First-principles data

| compound | space group | theory | magnitude of CQ(N) [MHz] | max. NQR freq. (N) [MHz] | electric field gradient (EFG) Vzz at hydrogen nuclei [×10²¹ V/m²] | EFG asymmetry parameter η at the H site | magnitude of CQ(H) [MHz] | max. NQR freq. (H) [MHz] |
|---|---|---|---|---|---|---|---|---|
| Sr2(NO3)(OH)3 | P-62m, No. 189 | r²SCAN | 0.245 | 0.183 | 4.58 | 0.00 | 0.316 | 0.238 |